Simulation summary

| Compound | Space group | Case | Theory | Remark | Theoretical band gap [eV] |
|---|---|---|---|---|---|
| Ta₂Nb(100) | I4/mmm | 6.6 Å thick layer | HSE | - | 0.00 |
| Nb₄Co₃IrPb₄ | P4̄3m | - | LDA (VWN) | - | 0.76 |
| ZnVO₃ | Cmcm | - | HSEsol | - | 3.71 |
| Pd₈AuSn₂ | C2/m | - | HSE | - | 0.00 |
| InSeO₃F(100) | P2₁/m | 8.4 Å thick layer | HSE | - | 4.13 |
| OsTlO3 | R-3 | (11-20) surface, 10.9 Å film | HSE | doubtful: the gap is so narrow that the bands may be crossed or inverted | 0.05 |
| Zr₂C(101̄1) | R3̄m | 11.3 Å thick layer | HSE | - | 0.00 |
| Ca₃MgC₆ | Pm | - | HSE | - | 1.85 |
| Co₂NiPtB₄ | Cm | - | HSEsol+SOC | - | 0.00 |
| V₅Cr₄(100) | I4/mmm | 8.7 Å thick layer | r2SCAN+rVV10 | - | 0.00 |
| CaSn₂Bi₂(0001) | R3̄m | 8.9 Å thick layer | HSE | - | 0.48 |
| Rb₂TlP | Amm2 | - | PBEsol+D3 | - | 0.30 |